First-principles data

Formula & Symmetry & Method & Minimum optical phonon frequency ω$_{min}$ at the Γ point (imaginary modes negative) [cm⁻¹] \\
\hline
CsRbPb2Br6 & P4/mmm & MACE-MPA-0+D3(BJ) (machine-learned potential) & -27.06 \\